DFT results

Formula & Space group & Functional & Remark & Mixing enthalpy with respect to I4mm WGeSi and I4mm MoGeSi [meV/atom] \\
\hline
Ge4MoSi4W3 & I4mm & AM05 & doubtful: it includes the strain energy of another functional's geometry & -1.175 \\
Mo3WGe4Si4 & I4mm & PBE & doubtful: it includes the strain energy of another functional's geometry & -0.747 \\